Task: estimate the hybrid DFT (HSE06) result for a Zr–Si defect pair (Zr_Hf–Si_Hf) in o-HfO2 (space group #29) (charge +1, spin 1/2, about C1 symmetry, nucleus: Hf with 7 O at 2.10 to 2.24 Å, 3.62 Å from the atom with the most spin) (remark: the electron may be partly the host's own).
Answer: net spin on the atom (in its Voronoi cell) -0.001 electrons and net d spin on the atom (in its PAW sphere) -0.001 electrons

Q: What does ωB97M-V/SMD//B3LYP-D4 give for the aqueous reaction in which water, with the aid of HF, breaks the Si-Br bond on post-halogen-etch silicon (modeled as the cluster Si(SiH3)3-Br) (3 further explicit waters, etchant at 1 mol/L, associative path) (remark: this method missed its lab check; no saddle was found, so a constrained structure stands in for it)?
A: The Gibbs energy of the first transition state relative to the separated reactants (Si-O forms, 25 °C) is 34.0 kJ/mol.

Q: What does hybrid DFT (HSE06) give for interstitial Pd in cubic BAs (space group F-43m) (in the lowest form on its migration path) (remark: not checked against measurements)?
A: The relaxation volume (charge 0) is 18.6 Å³.

Q: What does DD-r2SCAN + one-dimensional multiphonon theory with HSE06 coupling give for a W–F defect pair (W_In–F_O) in ZnGaInO4 (space group #10) (with its cations ordered, on the In site with 6 O neighbours at a mean 2.19 Å and the O site with 1 Ga + 3 In neighbours at a mean 2.15 Å, net spin 1 μB at charge +3 and 2 μB at charge +2) (remark: the pair isn't bound at some charges; from an extrapolated curve; other routes probably dominate; such values missed their lab check badly, and real capture can be far faster)?
A: The direct multiphonon capture cross-section at 300 K (electron capture at charge +3) is 1.5e-15 cm².

Q: What does r2SCAN+rVV10 give for a shorted capacitor of tetragonal (P42/nmc) Hf0.5Zr0.5O2 (100) between RuAl(110) electrodes (8 cation planes thick, ordered alloy, clamped to the polar phase's lattice, pseudocubic indices, fourfold axis in the plane along the polar phase's long axis, CsCl-type RuAl strained to fit the film, abrupt single-domain model, at the wider of its two interfaces) (remark: not checked against measurements)?
A: The areal density of contacts from the film's Hf to the electrode's Ru is 6.3 per nm², the shortest length of contacts from the film's Hf to the electrode's Ru is 2.72 Å, the mean length of contacts from the film's Hf to the electrode's Ru is 3.16 Å, the areal density of contacts from the film's Zr to the electrode's Ru is 7.6 per nm², the shortest length of contacts from the film's Zr to the electrode's Ru is 2.73 Å and the mean length of contacts from the film's Zr to the electrode's Ru is 3.15 Å.

Q: What does B3LYP-D4/C-PCM give for the first intermediate in the aqueous cleavage of the Si-N bond of Si(NH2)2(OH)-N(SiH3)2 (a cluster model of silicon nitride) by HF with HCl (3 further explicit waters, etchant at 1 mol/L, its parts already together, associative path; at this point: adduct)?
A: The Si-N distance (bond to the leaving group) is 1.757 Å, the Si-F distance (new bond) is 1.710 Å and the angle between the new bond and the bond to the leaving group is 96 degrees.

Q: What does HSE06 on r2SCAN geometries give for an O atom (bonded to 3 In; 3.60 Å from the defect) at an O vacancy (charge +2; the missing O was bonded to 2 In and 1 Ga; nearest metals Ga at 2.1 Å, In at 2.4 Å, In at 2.4 Å, Zn at 2.9 Å and In at 3.5 Å) in amorphous InGaZnO_x (In/Ga/Zn molar ratio 10/1/1) (remark: such values missed their lab check; a learned potential made the glass)?
A: The quadrupole coupling C_Q of ¹⁷O is 2.79 MHz.

Task: estimate the transition-state theory on r2SCAN+rVV10 result for the reaction H2O → OH* + H* (dissociative adsorption) on Cu(100) clean surface (1.01 nm² cell) (remark: this method missed its lab check on barriers).
Answer: log10 of the rate constant of crossing the barrier in s⁻¹ (from the adsorbed state, 300 °C) 5.7 and log10 of the rate constant of crossing the barrier in s⁻¹ (from the adsorbed state, 400 °C) 6.6

Q: What does harmonic transition-state theory on r2SCAN+rVV10//rev-vdW-DF2 give for MoO2Br2* dissociation into MoOBr2* and O* on Si-terminated Mo3Si(110) with 7.4 preadsorbed Cl atoms per nm² (1.35 nm² cell) (remark: the same calculation in rev-vdW-DF2 missed its lab check on clean surfaces' barriers; the saddle has no imaginary mode on a rigid slab; the layer rearranges into a higher form than its reference, and a lower one may exist; may be too fast, as any rise to the separated fragments isn't counted)?
A: The log10 of the reaction probability per collision from the gas (300 °C, if the layer doesn't block it) is 0.0.

Q: What does HSE06//r2SCAN+rVV10 give for the reaction HF(g) → HF(surface, split or whole) on reconstructed fluorinated wurtzite ZnO(10-10) surface bearing F, after adsorption of 1.5 HF molecules per nm² (1.34 nm² cell) (remark: not checked against measurements; a rebuilt layer, which a real surface needn't reach)?
A: The mean reaction energy (from zero up to this coverage) is -0.56 eV and the mean reaction energy (from 0.7 per nm² up to this coverage) is -0.53 eV.

Task: estimate the r2SCAN with HSE06 band edges result for Ag on Zr's site in Pb2ZrTiO6 (space group R3m) (remark: less sure for a partly filled d or f shell; the host's gap is unsure).
Answer: transition level above valence band (+3/0) 0.61 eV, transition level below conduction band (+3/0) 3.27 eV, transition level above valence band (0/-1) 0.73 eV, transition level below conduction band (0/-1) 3.15 eV, transition level above valence band (-1/-2) 0.98 eV and transition level below conduction band (-1/-2) 2.89 eV

Q: What does DFT (PBEsol) give for V at the coincidence interface of Cu(111) with Si-terminated 3C-SiC(111) (one solute atom per 0.72 nm², matched at 13:9 surface cells, rotated by 13.9°, SiC strained by -1.4% and -1.4%) (remark: the same calculation in r2SCAN missed its lab check; an idealized interface, with no sites tried inside the SiC; the conductor would break within itself first)?
A: The Rice-Wang change in the work of separation per solute atom (negative if embrittling) (solute on the Cu fracture surface) is 0.81 eV.

Q: What does hybrid DFT (HSE06) give for Br migration by the interstitial mechanism in BN (space group F-43m) (path: the lowest for long-range travel, charge +1) (remark: not checked against measurements)?
A: The migration barrier is 5.84 eV, the migration volume (positive if pressure raises the barrier) is 0.6 Å³, the slope of the migration barrier with tensile biaxial strain in the (001) plane (minimum over orientations) is -180 meV/%, the slope of the migration barrier with tensile biaxial strain in the (001) plane (maximum over orientations) is 63 meV/%, the slope of the migration barrier with tensile strain under uniaxial stress along [110] (minimum over orientations) is -163 meV/% and the slope of the migration barrier with tensile strain under uniaxial stress along [110] (maximum over orientations) is 202 meV/%.

Q: What does HSE06+D3(BJ) give for a V_S carrying 2 extra F atoms near the amorphous HfO2/single-layer WS2 interface (1.5 Å into the monolayer WS2 from interface 1) (remark: one site in one model; includes a wider rearrangement of the stack; not checked against measurements)?
A: The binding energy (positive if bound) relative to 2 free F atoms (charge 0 before and after) is 7.27 eV, the binding energy (positive if bound) relative to 2 free F atoms (charge -1 before and after) is 7.43 eV, the binding energy (positive if bound) relative to 2 free F atoms (charge -2 before and after) is 7.63 eV, the binding energy (positive if bound) relative to 2 free F atoms (Fermi level at the VBM of monolayer WS2) is 7.97 eV, the binding energy (positive if bound) relative to 2 free F atoms (Fermi level at mid-gap of monolayer WS2) is 7.27 eV and the binding energy (positive if bound) relative to 2 free F atoms (Fermi level at the CBM of monolayer WS2) is 7.54 eV.

Task: estimate the PBE0-D3(BJ)/SMD//B3LYP-D4 result for the aqueous oxidation of the Ge-Ge bond of Ge(OGeH3)(GeH3)2-GeH3 (a cluster model of germanium under its native oxide) by HO2⁻ (3 further explicit waters, etchant at 1 mol/L, multistep oxidation) (remark: this method missed its lab check; the change with temperature is unreliable; ωB97M-V's barriers for Ge and SiGe are far above those from measured etch rates).
Answer: log10 of the Eyring rate per bond in s⁻¹ (80 °C, 1 mol/L of etchant) 1.3

Q: What does r2SCAN-D4//ωB97X-D3(BJ) give for gaseous RhCl3F3 (remark: the doublet is spin-contaminated, so the true gap may be twice this; a ground state's spin is unsure; a species has a lower, rearranged form)?
A: The energy of the doublet relative to the quartet is -7.8 kJ/mol.

Task: estimate the LAK on r2SCAN geometries result for an O atom (bonded to 2 In, 1 Ga and 1 Zn; 3.32 Å from the defect) at an O vacancy holding one H (charge -1; as H on metal; the missing O was bonded to 2 In and 2 Ga; nearest metals Ga at 1.6 Å, In at 2.1 Å, Ga at 2.2 Å, In at 2.8 Å and Zn at 3.4 Å) in amorphous InGaZnO_x (In/Ga/Zn molar ratio 3/2/1) (remark: such values missed their lab check; a learned potential made the glass; it may ionize in a larger cell; metals trap two of the electrons, and in HSE06 such forms are almost never as stable as charge +1).
Answer: quadrupole coupling C_Q of ¹⁷O -2.55 MHz

Q: What does optB88-vdW//rev-vdW-DF2 give for the reaction Rh(hfac)(CO)2* → Rh(CO)2* + hfac* on Rh(211) precovered with 5.6 O per nm² (1.78 nm² cell, hfac: hexafluoroacetylacetonate) (remark: the same calculation in rev-vdW-DF2 missed its lab check on clean surfaces' barriers; it binds differently on the clean surface; DFT didn't follow the whole path; the clean surface's value is doubtful)?
A: The energy of the transition state less that on the clean surface, both relative to the gas is 2.01 eV.

Task: estimate the DFT (r2SCAN) result for a free-standing 0.81 nm diameter [111] nanowire of AlOs (space group #221) (20 atoms per repeat, as Al10Os10, 300 K, current along the wire) (remark: not checked against measurements; partly reconstructed from the ideal cut; magnetic here, unlike the bulk, perhaps spuriously; functionals differ widely on its moments; another spin state competes; another spin state is nearly tied, and may conduct very differently).
Answer: ballistic conductance 4.39 G₀, ballistic conductance per cross-sectional area 0.655 ×10¹⁵ S/m², ratio to the bulk's ballistic conductance per area 0.475, ratio to the bulk's conductivity (at the same constant relaxation time) 0.233 and share of the ballistic conductance in the majority spin channel 46 %

Q: What does r2SCAN+rVV10//rev-vdW-DF2 give for the reaction Ru(EtCp)(dmpd)* → Ru(dmpd)* + (EtCp)* on Ru(10-15) precovered with 5.9 CO per nm² (1.69 nm² cell, dmpd: 2,4-dimethylpentadienyl) (remark: the same calculation in rev-vdW-DF2 missed its lab check on clean surfaces' barriers; no saddle was found on the path)?
A: The energy of the proposed path's top above the adsorbed reactant is 0.22 eV.

Q: What does r2SCAN+rVV10 give for MoCl5 adsorption on fluorinated β-Ga2O3(010) (2.9 F_t and 8.7 F_br per nm²) (coverage 0.73 per nm², intact) (remark: not checked against measurements; the surface is metastable, as it has a lower form; at best metastable, as a reacted form is lower in r2SCAN+rVV10)?
A: The adsorption energy (negative if bound) is -1.90 eV.

Task: estimate the r2SCAN+rVV10 with HSE06 band edges result for Te at the As position (Te_As) in AlIn3As4 (space group #215) (an ordered alloy) (remark: this method missed its lab check).
Answer: highest stable charge 1 e and lowest stable charge 0.00 e

Q: What does r2SCAN on PBEsol geometries give for randomly placed W atoms on Ni sites in NiSi (space group #62) (6.2 per 100 lattice sites, or 12% of the Ni sites) (remark: a cell changed shape, which a film might not allow)?
A: The rough share of the projected density of states at the Fermi level (on Ni) is 66 %, the rough share of the projected density of states at the Fermi level (on Si) is 15 % and the rough share of the projected density of states at the Fermi level (on W) is 19 %.

Q: What does HSE06 ΔSCF on r2SCAN+rVV10 geometries give for a Cl atom (in Cl3Si; bonded to Si, and to Ti of the surface; Cl-Si 2.11 Å, Cl-surface Ti 2.67 Å) of the adsorbed product of the step Si2Cl6 → SiCl3* + SiCl3* (SiCl3 = trichlorosilyl) on bare rutile-phase TiO2 (110) substrate (coverage 0.87 per nm²) (remark: its lab check passed, but had no case like this; the product may have lower forms)?
A: The core-level Cl 2p3/2 binding energy (from the vacuum level of the adsorbate-free surface, calibrated to one measured line) is 205.69 eV.